DFT results

4H-silicon carbide, C-site O, 4H, C(h) site, q = +1, S = 1/2; r2SCAN + T-matrix (remark: not checked against measurements; the defect's scattering is probably a little low; a charged defect's resonance can depend on the cell's size; leaves out scattering by the defect's spin or reorientation); first (lowest) phonon-scattering resonance frequency, from phase shifts, whether sharp or broad 6.2 THz